shorted capacitor of tetragonal (P42/nmc) Hf0.5Zr0.5O2 (100) between O-ended IrO2(100) electrodes, 8 cation planes thick, ordered alloy, clamped to the polar phase's lattice, pseudocubic indices, fourfold axis in the plane along the polar phase's long axis, rutile IrO2 strained to fit the film, abrupt single-domain model, at the wider of its two interfaces by r2SCAN+rVV10 (remark: not checked against measurements; an electrode reconstructed; the film reconstructed here) => areal density of Hf(film)–O(electrode) contacts 5.0 per nm², length of the shortest contact between hafnium in the film and oxygen in the electrode 2.11 Å, average Hf–O contact length (Hf in the film, O in the electrode) 2.21 Å, areal density of Hf(film)–Ir(electrode) contacts 7.6 per nm², length of the shortest contact between hafnium in the film and iridium in the electrode 2.80 Å, average Hf–Ir contact length (Hf in the film, Ir in the electrode) 3.35 Å